First-principles data

Ca2N (R-3m), r2SCAN structure by PBEsol + Boltzmann transport with a constant mean free path (remark: the same calculation in r2SCAN missed its lab check; without dispersion, so weakly bound layers or chains may lie too far apart; so anisotropic that a polycrystal's value can lie far from the mean) → Hall carrier concentration n$_H$ at 295 K (from the magnitude of the mean R$_H$) 2.02 ×10²² cm⁻³, μ$_H$(295 K) per nm of mean free path 0.955 cm² V⁻¹ s⁻¹
ScPt$_2$In (Fm$\bar{3}$m), geometry optimized at the r²SCAN level by PBEsol + Boltzmann transport with a constant mean free path (remark: the same calculation in r2SCAN missed its lab check; the lattice has imaginary phonons at 295 K in one or more functionals) → Hall carrier concentration n$_H$ at 295 K (from the magnitude of the mean R$_H$) 14.7 ×10²² cm⁻³, μ$_H$(295 K) per nm of mean free path 0.438 cm² V⁻¹ s⁻¹
Mg$_3$Sn (P6$_3$/mmc), geometry optimized at the r²SCAN level by HSE06 + Boltzmann transport with a constant mean free path (remark: the same calculation in r2SCAN missed its lab check) → Hall carrier concentration n$_H$ at 295 K (from the magnitude of the mean R$_H$) 3.23 ×10²² cm⁻³, μ$_H$(295 K) per nm of mean free path 1.70 cm² V⁻¹ s⁻¹
antiperovskite La3InN (Pm-3m), r2SCAN structure by PBEsol + Boltzmann transport with a constant mean free path (remark: the same calculation in r2SCAN missed its lab check; without dispersion, so weakly bound layers or chains may lie too far apart) → Hall carrier concentration n$_H$ at 295 K (from the magnitude of the mean R$_H$) 46.5 ×10²² cm⁻³, μ$_H$(295 K) per nm of mean free path 0.0637 cm² V⁻¹ s⁻¹
YPdGa (Pnma), crystal structure from r2SCAN, cell edges b, a, c in order of increasing length by r²SCAN + Boltzmann transport with a constant mean free path (remark: this method missed its lab check; the bands' parts of the mean Hall coefficient nearly cancel, so unequal scattering could change even its sign) → Hall carrier concentration n$_H$ at 295 K (from the magnitude of the mean R$_H$) 5.75 ×10²² cm⁻³, μ$_H$(295 K) per nm of mean free path 0.687 cm² V⁻¹ s⁻¹
YAuAl (Pnma), crystal structure from r2SCAN, cell edges b, a, c in order of increasing length by r²SCAN + spin-orbit coupling + Boltzmann transport with a constant mean free path (remark: the same calculation in r2SCAN missed its lab check; so anisotropic that a polycrystal's value can lie far from the mean) → Hall carrier concentration n$_H$ at 295 K (from the magnitude of the mean R$_H$) 3.85 ×10²² cm⁻³, μ$_H$(295 K) per nm of mean free path 0.812 cm² V⁻¹ s⁻¹
YRu$_4$Sn$_6$ (I$\bar{4}$2m), geometry optimized at the r²SCAN level by r²SCAN + Boltzmann transport with a constant mean free path (remark: this method missed its lab check) → Hall carrier concentration n$_H$ at 295 K (from the magnitude of the mean R$_H$) 1.25 ×10²² cm⁻³, μ$_H$(295 K) per nm of mean free path 1.27 cm² V⁻¹ s⁻¹
Pd$_3$Bi (Pmma), r2SCAN-optimized geometry, lattice parameters a > b > c by PBEsol + Boltzmann transport with a constant mean free path (remark: the same calculation in r2SCAN missed its lab check) → Hall carrier concentration n$_H$ at 295 K (from the magnitude of the mean R$_H$) 3.40 ×10²² cm⁻³, μ$_H$(295 K) per nm of mean free path 0.909 cm² V⁻¹ s⁻¹
δ-Ni$_5$Ga$_3$, after r2SCAN structural relaxation, unit cell with c < a < b by r²SCAN + Boltzmann transport with a constant mean free path (remark: this method missed its lab check) → Hall carrier concentration n$_H$ at 295 K (from the magnitude of the mean R$_H$) 2.91 ×10²² cm⁻³, μ$_H$(295 K) per nm of mean free path 1.65 cm² V⁻¹ s⁻¹
SrCu$_2$Si$_2$ (I4/mmm), geometry optimized at the r²SCAN level by r²SCAN + spin-orbit coupling + Boltzmann transport with a constant mean free path (remark: the same calculation in r2SCAN missed its lab check) → Hall carrier concentration n$_H$ at 295 K (from the magnitude of the mean R$_H$) 18.4 ×10²² cm⁻³, μ$_H$(295 K) per nm of mean free path 0.271 cm² V⁻¹ s⁻¹
Hf2Ni2Sn (P4/mbm), r2SCAN structure by PBEsol + Boltzmann transport with a constant mean free path (remark: the same calculation in r2SCAN missed its lab check; so anisotropic that a polycrystal's value can lie far from the mean) → Hall carrier concentration n$_H$ at 295 K (from the magnitude of the mean R$_H$) 2.16 ×10²² cm⁻³, μ$_H$(295 K) per nm of mean free path 1.72 cm² V⁻¹ s⁻¹
Bi$_3$Se$_4$ (R$\bar{3}$m), geometry optimized at the r²SCAN level by r²SCAN + spin-orbit coupling + Boltzmann transport with a constant mean free path (remark: the same calculation in r2SCAN missed its lab check; without dispersion, so weakly bound layers or chains may lie too far apart; so anisotropic that a polycrystal's value can lie far from the mean) → Hall carrier concentration n$_H$ at 295 K (from the magnitude of the mean R$_H$) 0.829 ×10²² cm⁻³, μ$_H$(295 K) per nm of mean free path 1.97 cm² V⁻¹ s⁻¹